DFT results

| Formula | Space group | Case | Method | Remark | Result |
|---|---|---|---|---|---|
| melt-quenched amorphous InGaZnO4 (quench rate 3 K/ps) | - | O atom (of a hydroxyl; neighbours Zn at 1.88 Å (which has 4 O), In at 2.20 Å (6 O); H at 0.997 Å; 1.0 Å from the defect) at an O vacancy holding two H (charge +2; as one H on metal and a hydroxyl; the missing O was bonded to 1 In, 1 Ga and 2 Zn; nearest metals Ga at 1.9 Å, Zn at 2.1 Å, Zn at 2.5 Å, In at 2.6 Å and Ga at 3.5 Å) | r²SCAN | not checked against measurements; a learned potential made the glass; includes a lasting rearrangement of the glass; without the cell's charged background, about 0.2 eV higher per unit of positive charge; with the core hole its sign may differ | initial-state chemical shift of the O 1s binding energy from its mean in the defect-free film 0.25 eV; initial-state ΔBE(O 1s) vs. the same atom without the defect 1.16 eV |
| Al2O3 on (0001) Al0.25Ga0.75N | - | mean line of the regular N atoms inside the Al0.25Ga0.75N in a stack | PBEsol ΔSCF on HSE06 geometries | one small model of the interface; the glass has partly ordered | N 1s XPS binding energy from the valence-band edge of Al0.25Ga0.75N, calibrated with one measured peak 395.94 eV |
| a-Al2O3 with 7.2 F/nm² | - | reaction Al* + 3 F* + HCl(g) → Al vacancy + AlF2Cl(g) + HF(g) at a top Al atom (originally bonded to 2 O and 2 F), 1.11 nm² supercell | ωB97M-V//r2SCAN+rVV10 | r2SCAN+rVV10 missed its lab check on which materials etch; one patch of a glass that a learned potential made; the surface is metastable, as it has a lower form | overall reaction energy per removed atom 3.37 eV |
| second transition structure along the aqueous reaction pathway for water-induced Ge–Si scission in SiGe modeled as a GeH2(SiH3)-SiH3 cluster | - | 3 further explicit waters, in pure water, direct path with no adduct; at this point: 2 H transfers | B3LYP-D4/C-PCM | - | d(Ge–Si) for the bond to the leaving group 4.139 Å; imaginary-mode frequency νi (magnitude) 1047 cm^-1 |
| zinc monoxide | - | Zn-site vacancy adjacent to Al at the Zn position, charge 0, spin 1/2, about C1 symmetry, nucleus: Zn with 4 O at 1.93 to 2.00 Å, 2.0 Å from the atom with the most spin | HSE06 | - | ⁶⁷Zn quadrupolar coupling constant CQ 17.8 MHz; η_EFG 0.44; Voronoi atomic spin population ρ 0.004 electrons; l = 0 projected spin population in the atom's PAW sphere -0.005 electrons; Np↑ − Np↓ in the atom's PAW sphere -0.007 electrons; Nd↑ − Nd↓ in the atom's PAW sphere 0.015 electrons |
| 4H-SiC | P63mc | Mg on Si's site next to a vacancy of C, 4H polytype, charge -1, spin 1/2, on the hexagonal site of C and the quasi-cubic site of Si, about Cs symmetry, nucleus: Si with 4 C at 1.88 to 1.89 Å, 3.01 Å from the atom with the most spin | PBEsol on HSE06 geometries | - | Voronoi atomic spin population ρ 0.022 electrons |
| α-cristobalite SiO2(101) with 4.9 single silanols per nm² | - | C atom (in C5H14InO; bonded to 3 H and C; one of 2 alike) of reacted InMe2(OiPr) (turned into C5H14InO (with H from the slab, on O)), coverage 0.61 per nm² | HSE06 ΔSCF on r2SCAN+rVV10 geometries | not checked against measurements; other products may be lower | core-level C 1s binding-energy shift (relative to C bonded to 3 H and C in gaseous InMe2(OiPr)) 0.84 eV |
| (001)-oriented CuCl2 surface | - | ligand transfer Cl* + H(Me2amd) → Me2amd* + HCl (Me2amd = N,N'-dimethylacetamidinate), which hands Me2amd to a top Cu atom (originally bonded to 4 Cl), 1.67 nm² supercell | RPBE//r2SCAN+rVV10 | not checked against measurements; a lower magnetic state may exist; a surface atom is also pulled from its site; its electronic state is in doubt | reaction energy from the separated reactants to the adsorbed products, before desorption 1.37 eV |